Simulation summary

rutile hafnium oxide (space group P4_2/mnm, #136) | r²SCAN | calculated bandgap energy 4.53 eV; vs experiment: HfO2 (phase not stated): band gap 5.8 eV (approximate value)
α-cristobalite-like carbon dioxide(001) surface (space group P4_12_12, #92), 5.6 Å slab | HSE06 | calculated smallest valence-to-conduction band gap at the same k-point 7.607 eV
ZnNi2O4 (space group Fd-3m) | PBE | density of states within about 0.4 eV of the Fermi energy 0.515 states/eV per atom | spin polarisation of the electronic states near the Fermi level 88.84 % | largest local magnetic moment (spin contribution) 0.774 μB
zinc-blende AlAs (space group F-43m), (110) surface, 6.1 Å film | PBE0@PBE | ionisation energy 6.13 eV; vs experiment: AlAs (F-43m): ionisation energy 6 eV
ordered Na0.5Li0.5TaO3 (space group R3, #146) | AM05 | volume 11.4 Å3/atom
SnSi5C4Ge2 (space group P3m1), neutral Si-on-Ge antisite (3-fold site), 36-atom cell, from the pure elements | PBE+D3(BJ) (remark: doubtful: it includes the strain energy of another functional's geometry) | E_f -0.29 eV
Hf5Ga3 (space group P6_3/mcm, #193), neutral Hf vacancy (15-fold site), periodic cell with 32 atoms | PBEsol | mean radial shift ⟨Δr⟩ of the defect's first neighbours (negative if inward) -0.017 Å | maximum change in position of a host atom 0.360 Å
BiSbSeTe2 (space group R3m, #160), Sn on the Sb site, 14.3% Sn doping, +2.4% biaxial strain in the (0001) plane | PBE+D3(BJ) | length of lattice vector a 4.346 Å | c-axis length 28.70 Å | ⟨d⟩ from the doped site to its 6 NNs 3.033 Å | volume change per atom -0.085 %
Hf2ZrMoO8 (space group Amm2, #38), neutral O vacancy (site 4 of 6), periodic cell with 24 atoms | revTPSS | total spin magnetic moment of the cell 6 μB | largest local magnetic moment (spin contribution) 2.549 μB
GaAl5P6 (space group P3m1, #156), neutral Al vacancy (site 5 of 5), vs. pure elements, 36 atoms/cell | r²SCAN (remark: doubtful: it includes the strain energy of another functional's geometry) | E_f 5.63 eV
SnSi5 (space group P3m1), (11-20) surface, 4.0 Å film, hydrogen-capped | PBEsol | electron affinity χ 3.07 eV
HfMoP (space group P-62m, #189) | PBE | formation enthalpy -0.97 eV/atom
AgP2BiSe6 (space group R-3, #148), freestanding sheet, 1L nanosheet | PET-MAD-S 1.6+D3(BJ) (machine-learned potential) | cleavage energy 0.30 J m⁻²
CeMg2Si2-type BaPd2As2 | MACE-MPA-0 (machine-learned potential) | volume 22.6 Å3/atom
rock-salt titanium nitride (space group Fm-3m, #225), neutral H interstitial, 32-atom host supercell, N-rich regime | PET-OMat-S (machine-learned potential) | E_f 2.21 eV
ordered Ta0.5Nb0.5C(110) surface (space group P4/mmm, #123), 4.4 Å slab | r²SCAN | density of states within about 0.2 eV of the Fermi energy 0.332 states/eV per atom
Mg6S4TeSe (space group P3, #143) | PBE+D3(BJ) (remark: doubtful) | hole effective mass (harmonic mean over directions) 0.677 mₑ
lithium iodide(001) surface (space group Fm-3m, #225), 14.8 Å slab | HSE06@PBE | electron affinity χ 1.36 eV; vs experiment: LiI (Fm-3m): electron affinity 1.4 eV
ordered In0.25Ga0.25Al0.5P(010) surface (space group Cm, #8), 7.9 Å slab | HSE06@PBE | calculated bandgap energy 2.08 eV
Sc4AsP3 (space group Pm-3m) | PET-OMat-S (machine-learned potential) | S-wave velocity of the polycrystalline material 3.916 km s⁻¹ | elastic Debye temperature θD 482.3 K
LaScSb(100) surface (space group I4/mmm, #139), 4.5 Å slab | PBE | density of states within about 0.2 eV of the Fermi energy 1.804 states/eV per atom
Al2CS(11-20) surface (space group R3m, #160), 8.6 Å slab | PBE0@PBE | calculated bandgap energy 2.11 eV
LiZrNbCu (space group Pmm2), (010) surface, 10.9 Å film | LDA (remark: doubtful: it includes the strain energy of another functional's geometry) | surface energy 1.70 J m⁻²
Ge4H, freestanding sheet, outermost H replaced by Cl | PBE | vacuum work function 5.89 eV
ordered Mg0.25Zn0.75O (space group P3m1, #156), neutral Zn vacancy (site 4 of 6), periodic cell with 48 atoms | PBEsol (remark: doubtful: the moment doesn't fit the electron count, so bands are partly filled on this k-mesh) | total spin magnetic moment of the cell 1.493 μB | largest local magnetic moment (spin contribution) 0.271 μB
PtNi3Si4 (space group Pm, #6), Au on the Ni site (site 2 of 3), x_Au = 16.7% | r²SCAN | density of states within about 0.4 eV of the Fermi energy 0.291 states/eV per atom
SnPtSe4 (space group C2/m, #12), freestanding sheet, 1L nanosheet | HSE06 | calculated bandgap energy 1.52 eV
W4Ta3Mo (space group Pm, #6) | PBEsol | volume 16.6 Å3/atom
rock-salt HfN (space group Fm-3m), (001) surface, 6.7 Å film | PBEsol | density of states within about 0.2 eV of the Fermi energy 0.336 states/eV per atom
titanium orthosilicate (space group P-6m2, #187) | PBE | calculated largest energy gap near the Fermi level 3.840 eV | calculated energy gap between occupied and unoccupied states 3.840 eV
HfSn3O8 (space group P2/m, #10), Ga on the Sn site (site 2 of 2), 1 out of 6 | r²SCAN (remark: doubtful) | total spin magnetic moment of the cell 0.159 μB | largest local magnetic moment (spin contribution) 0.046 μB
ordered Ba0.5Sr0.5TiO3 (space group P4mm, #99) | RPBE | calculated largest energy gap near the Fermi level 1.852 eV | calculated energy gap between occupied and unoccupied states 1.852 eV; vs experiment: Ba0.5Sr0.5TiO3 (alloy, Pm-3m): optical gap 3.05 eV (film, spin-coated at 5500 rpm on Si, annealed at 850 C, Tauc plot from reflectance)